HfO2, (100)-oriented slab, thickness of about 10 Å, with substitution of the outermost O by Se | r²SCAN | ionisation energy: 6.00 eV
InGa3N4 (P3m1), point defect C_N (site 3 of 4), 25% C doping | HSE (remark: doubtful) | net magnetic moment of the simulation cell (spin only): 0.124 Bohr magnetons | maximum site-projected spin moment: 0.063 Bohr magnetons
ZnSiO3 (C2/m), (100)-oriented surface, 5.9 Å slab | HSE06@PBE | calculated E_g^dir: 4.898 eV
PtCu4 (Immm) | MEAM (force field) | lowest zone-center optical phonon frequency (negative if imaginary): 81.02 cm-1